{"formula": "tetragonal HfNbSn", "sg": "I4/mmm", "case": "(001)-oriented surface, d_slab = 7.6 Å", "xc": "BEEF-vdW", "remark": "doubtful: it includes the strain energy of another functional's geometry", "specific surface energy [J/m2]": 1.1}
{"formula": "tetragonal LaRuNiAs2", "sg": "P4/nmm", "case": "(100)-oriented surface, d_slab = 4.2 Å", "xc": "BEEF-vdW", "remark": "doubtful: it includes the strain energy of another functional's geometry", "specific surface energy [J/m2]": 1.1}
{"formula": "tetragonal IrPdZnSn", "sg": "I-4m2", "case": "(100)-oriented surface, d_slab = 10.3 Å", "xc": "DFT (LDA)", "remark": "doubtful: it includes the strain energy of another functional's geometry", "specific surface energy [J/m2]": 1.8}
{"formula": "orthorhombic NbRhPt3", "sg": "Cmcm", "case": "(001)-oriented surface, d_slab = 3.9 Å", "xc": "DFT-PBEsol", "specific surface energy [J/m2]": 2.6}